Simulation summary

Within DFT-PBEsol, ZrZn2Sb in I-4m2 is found to have a density of states within about 0.2 eV of the Fermi level of 0.361 states/eV per atom, a mean Fermi velocity of 5.346 10⁵ m/s, a shear modulus (Hill average) of 66.40 GPa, a Young's modulus (Hill average) of 164.4 GPa, an elastic constant C11 of 161.1 GPa and an elastic constant C12 of 96.50 GPa.
monoclinic RhAl in C2/m was studied in DFT-r2SCAN, where its density of states within about 0.2 eV of the Fermi level equals 0.483 states/eV per atom.
Within OFR2, Nb4Mo3Ni2 in P-3m1 is found to have a density of states within about 0.2 eV of the Fermi level of 1.127 states/eV per atom.
orthorhombic UBC in Cmcm was studied in DFT-r2SCAN, where its density of states within about 0.2 eV of the Fermi level equals 1.109 states/eV per atom.
Within HSE06+D3(BJ), ZrMoSe4 in Cm is found to have a density of states within about 0.2 eV of the Fermi level of 0.207 states/eV per atom.
cubic CdRh$_7$ in Fm-3m was studied in r²SCAN+SOC, where its density of states within about 0.2 eV of the Fermi level equals 1.137 states/eV per atom.
Within DFT (LDA), tetragonal FeSi$_2$ is found to have a density of states within about 0.2 eV of the Fermi level of 0.395 states/eV per atom and a mean Fermi velocity of 2.324 10⁵ m/s.
orthorhombic Ag$_3$Ni$_5$ in Fmmm (-3.6% [100] uniaxial strain) was studied in DFT-r2SCAN, where its density of states within about 0.2 eV of the Fermi level equals 0.855 states/eV per atom, its spin polarisation near the Fermi level equals -67.45 %, its largest spin moment on one atom equals 0.628 μB, its energy relative to the unstrained cell equals 9.578 meV/atom and its uniaxial stress, positive in tension equals -6.700 GPa.
Within DFT-r2SCAN, cubic AgPt in Pm-3m is found to have a density of states within about 0.2 eV of the Fermi level of 1.096 states/eV per atom and a mean Fermi velocity of 3.265 10⁵ m/s.
Within r²SCAN+SOC, tetragonal Mo$_5$Ti$_3$ in P4/mmm is found to have a density of states within about 0.2 eV of the Fermi level of 1.054 states/eV per atom.
trigonal Tl$_2$Se in P-3m1 (same cell size and shape as In$_2$Se) was studied in r²SCAN+rVV10, where its density of states within about 0.2 eV of the Fermi level equals 0.171 states/eV per atom.
When USbSe (P4/nmm) is measured, the ordered moment is 1.5 μB (ZrSiS type, for U). tetragonal USbSe in P4/nmm was studied in TASK, where its density of states within about 0.2 eV of the Fermi level equals 0.745 states/eV per atom, its spin polarisation near the Fermi level equals 77.33 % and its largest spin moment on one atom equals 2.692 μB.
orthorhombic AsBi$_3$Se$_2$Te$_4$ in Imm2 was studied in DFT-r2SCAN, where its density of states within about 0.2 eV of the Fermi level equals 0.536 states/eV per atom.
Pt in R-3m was studied in DFT-HSE06, where its density of states within about 0.2 eV of the Fermi level equals 1.103 states/eV per atom and its mean Fermi velocity equals 5.817 10⁵ m/s.
Within PBEsol+SOC, orthorhombic Cr$_2$VTiN$_4$ in Pmmm (P = 6 GPa) (remark: doubtful) is found to have a density of states within about 0.2 eV of the Fermi level of 0.492 states/eV per atom, a largest spin moment on one atom of 2.335 μB and a largest orbital moment on one atom, in size of 0.023 μB.
Within DFT-PBEsol, Mo2Ir3 in P3m1 (at 12 GPa) is found to have a density of states within about 0.2 eV of the Fermi level of 0.778 states/eV per atom.
Within DFT-HSE06, hexagonal AuSrAs in P-6m2 (biaxially strained by +1.6% in the (0001) plane) is found to have a density of states within about 0.2 eV of the Fermi level of 0.027 states/eV per atom.
Within r²SCAN+rVV10, orthorhombic CuNb$_3$ in Cmmm is found to have a density of states within about 0.2 eV of the Fermi level of 0.763 states/eV per atom and a mean Fermi velocity of 4.391 10⁵ m/s.
orthorhombic Pt$_2$Nb$_3$Hf$_3$ in Pmm2 was studied in AM05, where its density of states within about 0.2 eV of the Fermi level equals 0.669 states/eV per atom.
tetragonal Ga$_2$ZnY in P4/nmm (same cell size and shape as YZnSn$_2$) was studied in DFT-r2SCAN, where its density of states within about 0.2 eV of the Fermi level equals 0.684 states/eV per atom.
cubic W in Pm-3n (+2% [111] uniaxial strain) was studied in DFT-r2SCAN (remark: doubtful: the average over energy may be far from the value at the Fermi level itself, and can even change the other way), where its density of states within about 0.2 eV of the Fermi level equals 0.326 states/eV per atom.
tetragonal Pb$_3$ZnIr$_4$Ca$_2$ in P-4m2 was studied in optB88-vdW, where its density of states within about 0.2 eV of the Fermi level equals 0.524 states/eV per atom.
cubic MoAlNb$_2$ in Fm-3m was studied in DFT (LDA), where its density of states within about 0.2 eV of the Fermi level equals 1.045 states/eV per atom and its mean Fermi velocity equals 3.198 10⁵ m/s.
Within BLYP, Sr2IrPtSi2 in P-4m2 (+1.8% shear strain between [100] and [001]) is found to have a density of states within about 0.2 eV of the Fermi level of 0.389 states/eV per atom, an energy relative to the unstrained cell of 0.643 meV/atom and a shear stress of 0.458 GPa.